1. an extra Ar atom in amorphous TiSi, mean over cells, without zero-point energy: PBEsol on rescaled r2SCAN geometries (remark: not checked against measurements; the chain of hops may not join up in DFT; for H in metallic glasses such barriers are mostly above the measured ones; a learned potential made the glass) activation energy for permeation per atom, referenced to gaseous Ar 7.02 eV
2. Rh(100) surface with adsorbed Rh(cyclo[CCHCHCHCH])(C2H4)2: rev-vdW-DF2 (remark: an adsorbate's ring lies on the surface, and has nearly left its metal) adsorbate net charge from Bader charge analysis -0.29 e, work function change upon adsorption at one adsorbate per 1.82 nm² -0.76 eV, highest harmonic vibrational frequency of the adsorbate 3110 1/cm
3. 1T-hafnium(IV) sulfide [P-3m1, #164], vanadium on the hafnium site: hybrid DFT (HSE06) (remark: a charge may not be stable; this method missed its lab check) lowest charge state that is stable -2 e
4. amorphous InGaO_x (In/Ga = 1/5), O atom (bonded to 3 Ga; 2.79 Å from the defect) at an O vacancy holding two H (charge +2; as one H on metal and a hydroxyl; the missing O was bonded to 3 Ga; nearest metals Ga at 1.9 Å, Ga at 2.2 Å, Ga at 2.3 Å, In at 3.5 Å and Ga at 3.7 Å): HSE06 on r2SCAN geometries (remark: such values missed their lab check; a learned potential made the glass) NQCC C_Q for ¹⁷O 4.93 MHz
5. amorphous Ga-Zn oxide (Ga:Zn = 2:1), O atom (of a hydroxyl; neighbours Ga at 1.90 Å (which has 4 O), Ga at 1.93 Å (4 O); H at 1.000 Å; 1.0 Å from the defect) at interstitial H (charge +1; as a hydroxyl; nearest metals Ga at 2.4 Å, Zn at 2.5 Å, Ga at 2.5 Å, Ga at 2.6 Å and Zn at 3.3 Å): r2SCAN with a full core hole (remark: such values missed their lab check; a learned potential made the glass) oxygen K-edge absorption threshold shift ΔE relative to the same atom in the absence of the defect 2.30 eV, O K-edge XANES centroid shift (same atom, with defect minus without) 1.33 eV
6. clean (-111) facet of m-HfO2, band of the symmetric C-H stretch of CH3 bonded to Si (the higher in wavenumber of 2 such; 2 modes per cell) at the reacting site after the step SiMe3Cl → SiMe3* + Cl*, 1.3 nm² cell: DFT-PBEsol (remark: such values missed their lab check in r2SCAN+rVV10; the product may have lower forms) ω_harm (intensity-weighted mean) 2942 1/cm
7. interstitial C near the interface of nitrided SiO2 on 4H-SiC(11-20), 0.9 Å into the amorphous SiO2 from interface 2, bonded to 1 N at charge +2, bonded to 1 H + 1 O + 2 Si at charge -2: HISS (remark: one site in one model; the same calculation in HSE06 missed its lab check) Fermi level above the 4H-SiC VBM at which charge states +2 and +1 have equal formation energy 0.39 eV, Fermi level above the 4H-SiC VBM at which charge states +1 and 0 have equal formation energy 0.30 eV
8. indium monophosphide, indium on the phosphorus site, net spin 3 μB at charge +1 and 2 μB at charge 0: HISS (remark: from an extrapolated curve; such barriers missed their lab check, and real ones can be far lower) classical electron capture barrier at charge +1 from the configuration coordinate diagram 0.26 eV
9. one adsorbed Y atom on an Ir(111) substrate: DFT-PBEsol (remark: the same calculation in r2SCAN+rVV10 missed its lab check on barriers) hopping diffusion barrier E_hop along the lowest-barrier direction 0.248 eV
10. solid Fe(C11H16BO2)(C5H5) (C11H16BO2 has SMILES CC1(C)OB([c-]2cccc2)OC1(C)C), molecular crystal, space group P21/c, 4 formula units per primitive cell: r2SCAN+rVV10//rev-vdW-DF2 (remark: the same calculation in rev-vdW-DF2 missed its lab check on differences between like compounds) static energy of sublimation ΔE_sub, phonons and molecular vibrations excluded 128.0 kJ/mol, heat of sublimation at 298 K (approximated as static energy − 2RT) 123.1 kJ/mol
11. hydroxylated α-Al2O3(0001) (15.3 bridging OH/nm²), ordered monolayer of the silanetriol C11H24O3Si (O-H* + R-Si(OH)3 → O-Si(OH)2R* + H2O, R = undec-10-enyl), 5.11 molecules per nm², 1 per cell: BEEF-vdW on rev-vdW-DF2 geometries (remark: not checked against measurements; the silanes aren't cross-linked) monolayer formation energy per molecule from the uncoated substrate and the vapor (negative values favorable) -0.20 eV
12. amorphous In-Zn oxide (In:Zn = 1:5), In atom (bonded to 5 O; 2.71 Å from the defect) at an O vacancy (charge +2; the missing O was bonded to 1 In and 3 Zn; nearest metals Zn at 1.7 Å, Zn at 1.9 Å, Zn at 2.5 Å, In at 2.7 Å and Zn at 3.3 Å): LAK on r2SCAN geometries (remark: such values missed their lab check, which had only other elements; a learned potential made the glass; includes a lasting rearrangement of the glass) C_Q (e²qQ/h) of ¹¹⁵In -241 MHz
13. diamond-cubic Ge [Fd-3m], Pd on Ge's site, net spin 1 μB at charge -1 and 0 μB at charge -2: DD-r2SCAN + one-dimensional multiphonon theory with HSE06 coupling (remark: the spin is unsure; the carrier changes its orbital on the way; from an extrapolated curve; other routes probably dominate; such values missed their lab check badly, and real capture can be far faster) direct nonradiative multiphonon hole capture cross section at T = 300 K, initial charge state -2 3.6e-21 cm²
14. free-standing ZrO2 slab (parent phase: polar orthorhombic Pca21, orientation: (100), cation layers: 3), polar axis c, bare: r2SCAN+rVV10 (remark: this method missed its lab check; it may have no barrier to the lower form; only metastable) relative change in interlayer spacing from the bulk value for cation layers 1 and 2 (layer 1 at the face with the higher vacuum level) -1.3 %, relative change in interlayer spacing from the bulk value for cation layers 2 and 3 (layer 1 at the face with the higher vacuum level) 2.1 %
15. SiO2 α-quartz (0001) surface with 9.7 geminal SiOH per square nanometre after addition of 2.8 HCl per square nanometre, one impact of a neutral 25 eV Ar atom, incident along the normal, on a line that passes 1.88 Å from Cl 2.1 Å above the top and 0.48 Å from H 0.6 Å above the top, slab at 0 K, depths below the host's highest atom, negative above it: r2SCAN molecular dynamics (remark: the total energy wasn't well conserved; one trajectory, not a mean) Ek(projectile) at t = 1.2 fs 25.01 eV, Ek(projectile) at t = 7.1 fs 24.95 eV, Ek(projectile) at t = 13 fs 24.57 eV, Ek(projectile) at t = 19 fs 23.18 eV, Ek(projectile) at t = 25.1 fs 21.00 eV, Ek(projectile) at t = 31.5 fs 19.42 eV
16. non-crystalline In–Ga–Zn oxide with [In]:[Ga]:[Zn] = 4:1:1, O atom (bonded to 2 In and 2 Zn; 3.82 Å from the defect) at two interstitial H from a split H2 (charge 0; as one H on metal and a hydroxyl; the metals nearest to either H are In at 1.8 Å, In at 2.6 Å, In at 2.6 Å, In at 2.6 Å and In at 2.7 Å): DFT (r2SCAN) (remark: not checked against measurements; a learned potential made the glass; with the core hole its sign may differ) initial-state O 1s core-level binding energy shift relative to the O average in the defect-free film 0.02 eV, ΔEB(O 1s, initial state) with respect to the same site in the defect-free cell -0.03 eV
17. non-crystalline In–Ga–Zn oxide with [In]:[Ga]:[Zn] = 3:1:1, O atom (neighbours Zn at 1.84 Å (which has 4 O), Ga at 1.87 Å (4 O), In at 2.16 Å (6 O); 2.16 Å from the defect) at an O vacancy (charge +2; the missing O was bonded to 1 In, 1 Ga and 1 Zn; nearest metals In at 2.1 Å, Ga at 2.1 Å, Zn at 2.4 Å, In at 3.2 Å and Ga at 3.3 Å), 1 eV broadening, energy scale calibrated to ZnO's measured peak: r2SCAN with a full core hole (remark: not checked against measurements; a learned potential made the glass) cross section at the 1st of 3 maxima in the O K-edge NEXAFS spectrum 1.03 Mb, cross section at the 2nd of 3 maxima in the O K-edge NEXAFS 0.75 Mb, maximum cross-section of the 3rd of 3 peaks in the O K-edge absorption spectrum 0.58 Mb
18. a free-standing (100) film of 6 cation layers cut from polar orthorhombic (Pca21) HfO2, polar axis c, 1×2 cell, bare, doped with 1 Y for Hf and 1 interstitial H per 51 Å² cell, dopants in the middle layers: r2SCAN+rVV10 (remark: not checked against measurements; the doped film is only metastable) avg. effective CN of Y 6.7, average nearest-neighbor bond length of Y 2.271 Å, average atoms-in-molecules (AIM) charge on yttrium 2.25 e, shortest d(Y–H) 2.55 Å, average bond vector change in regions remote from the dopants 0.05 Å
19. elemental silicon, substitutional indium impurity complexed with a substitutional sulfur impurity, charge 0, spin 1/2, about C3v symmetry, nucleus: Si with 4 Si at 2.36 to 2.37 Å, 5.87 Å from the atom with the most spin, mean of 6 alike: PBEsol on HSE06 geometries (remark: probably depends on the cell's size) spin density integrated over the atom's Voronoi cell 0.008 electrons
20. precursor complex in the gas-phase ligand metathesis of Mo(C2H5)Cl3 with Zn(C2H5)2 giving Mo(C2H5)2Cl2 and Zn(C2H5)Cl, triplet: PBE0-D3(BJ)//ωB97X-D3(BJ) (ωB97X-V for some structures) (remark: not checked against measurements) enthalpy relative to the separated reactants at 298 K -33.0 kJ/mol
21. interstitial Cl in amorphous InGaZnO4 (cooled at 3 K/ps), mean over sites: r2SCAN + transition-state theory (remark: a learned potential made the glass; not checked against measurements; a lower hop is often missed; one hop doesn't show how mobile it is) log10 of the Cl hopping rate in s⁻¹ over the lowest barrier, charge state -1, at 100 °C -3.4, log10 of the Cl hopping rate in s⁻¹ over the lowest barrier, charge state -1, at 250 °C 1.2, log10 of the Cl hopping rate in s⁻¹ over the lowest barrier, charge state -1, at 400 °C 3.7
22. amorphous SiO2 with one OH group to six Si (modelled as Si36O75H6), reaction Si-O + HBr → Si-Br + H-O of one molecule with one Si-O bond, at one 1.61 Å bond picked as typical, with the attacked Si bonded to 4 O, and the leaving O to 2 Si at an angle of 170° to the bond: r2SCAN+rVV10 (remark: this method missed its lab check on reaction energies; the glass is a bond-switching model; the attacked bond doesn't fully break) ΔrG at 25 °C and gas partial pressures of 1 bar each 1.87 eV, ΔrG at 400 °C and gas partial pressures of 1 bar each 2.47 eV, ΔrG at 900 °C and gas partial pressures of 1 bar each 3.23 eV
23. Mg5 cluster on Ag(111), unreacted with the surface: RPBE (remark: the same calculation in r2SCAN+rVV10 missed its lab check) total energy difference, heaped or upright configuration minus flat-lying configuration 0.23 eV
24. gallium monophosphide, cobalt interstitial, in the lowest form on its migration path: hybrid DFT (HSE06) (remark: a rival form or path lies close; not checked against measurements) one third of the trace of the isotropic elastic dipole tensor, Tr(P)/3, in the +1 charge state with the Fermi energy at the valence-band edge (positive if the defect expands the lattice) 3.7 eV
25. amorphous Ga-Zn oxide (Ga:Zn = 1:1), Ga atom (bonded to 5 O; 3.83 Å from the defect) at an O vacancy holding one H (charge -1; as H on metal; the missing O was bonded to 1 Ga and 3 Zn; nearest metals Zn at 1.7 Å, Ga at 1.7 Å, Zn at 1.8 Å, Zn at 2.1 Å and Zn at 3.7 Å): LAK on r2SCAN geometries (remark: such values missed their lab check; a learned potential made the glass; it may ionize in a larger cell; metals trap two of the electrons) quadrupole interaction constant C_Q of the ⁷¹Ga nucleus 17.7 MHz
26. amorphous ZrB2 with one added Mg atom, relaxed from the largest voids, mean over sites: DFT (r2SCAN) (remark: this method missed its lab check; a learned potential made the glass; single hops understate the barrier to diffusion) migration barrier of the lowest-energy single hop, relative to its starting site 2.57 eV, transition-state solution energy for the easiest hop, relative to bulk magnesium 3.77 eV
27. hafnium(IV) silicate [I41/amd, #141], titanium on the hafnium site, charge -1, spin 1/2, about D2d symmetry, nucleus: O with 1 Si at 1.63 Å and 2 Hf at 2.11 to 2.25 Å, 4.35 Å from the atom with the most spin, mean of 8 alike: r2SCAN on HSE06 geometries spin density integrated over the atom's Voronoi cell 0.000 electrons
28. vanadium aluminium carbide [P63/mmc, #194], vacancy-mediated palladium diffusion, on Al's site, paired with a vacancy of Al: PBEsol on r2SCAN geometries (remark: not checked against measurements) vacancy–solute binding energy, positive for attraction -0.10 eV
29. substitutional zinc (Zn_Hf) near the interface in an amorphous HfO2-on-InGa3Zn2O8 stack, both layers amorphous, 0.9 Å into the amorphous HfO2 from interface 2, at a site bonded to 6 O, Fermi level at the VBM of amorphous InGa3Zn2O8, against hcp Zn and hcp Hf: HISS (remark: one site in one model; includes a wider rearrangement of the stack; not converged with the cell's size; a hybrid's energy for a metal is a doubtful reference; not checked against measurements) formation energy, charge state +2 6.43 eV, formation energy, charge state +1 8.09 eV
30. gaseous ZnCl2(thf), name: dichloro(tetrahydrofuran)zinc: binary-encounter-Bethe (BEB) theory on Hartree-Fock orbitals with an ωB97M-V threshold (remark: this method missed its lab check) peak value of the total electron ionisation cross-section Q_ion 19.4 Å²
31. PF3-precovered (3.7 nm⁻²), Si-terminated Mo3Si(110) with adsorbed SiCl4, 1.35 nm² cell: RPBE//rev-vdW-DF2 (remark: the same calculation in rev-vdW-DF2 missed its lab check on clean surfaces) adsorption energy, with more negative values meaning stronger binding 0.40 eV, change in adsorption energy relative to the clean surface (positive = weaker binding) 0.10 eV
32. surface-hydroxylated anatase TiO2(001) (4.7 OH_t/nm²), Ga atom (bonded to 3 C, and to O of the surface) of intact adsorbed GaMe3, coverage 0.78 per nm²: r2SCAN on r2SCAN+rVV10 geometries (remark: the real surface's full reconstruction is left out) Q_Bader of Ga (ground state) 1.35 e, Ga Bader charge (core-hole state, incl. hole charge) 1.64 e, Bader electrons gained by the adsorbate upon core-hole creation (overestimates the charge transfer) 0.14